Computed values

| formula | system | functional | remark | initial-state Zn 1s binding-energy shift (relative to its element's mean in the defect-free film) [eV] | initial-state Zn 1s binding-energy shift (relative to the same atom without the defect) [eV] |
|---|---|---|---|---|---|
| InGaZnO4 (amorphous, low density, 5.24 g/cm³) | Zn atom (bonded to 4 O; 3.69 Å from the defect) at an O vacancy (charge 0; the missing O was bonded to 1 Ga and 2 Zn; nearest metals Ga at 1.4 Å, Zn at 1.6 Å, Zn at 2.4 Å, Zn at 3.2 Å and In at 3.5 Å) | r2SCAN | not checked against measurements; a learned potential made the glass; with the core hole its sign may differ | 0.35 | -0.17 |